Calculated properties

formula  space group  case  method  average lattice thermal conductivity at 300 K from the Boltzmann transport equation (HSE06) [W/m-K]  lattice thermal conductivity along the least conductive direction at 300 K (BTE, HSE06) [W/m-K]  highest-to-lowest directional ratio of lattice thermal conductivity κ_l at 300 K obtained by solving the BTE with HSE06  average fractional linewidth Γ/ω at T = 300 K from the HSE06 phonon BTE [%]
monoclinic AlIn2AsSe3  Cm  temperature: 300  Boltzmann equation in the hybrid HSE06  5.17  3.58  2.01  0.98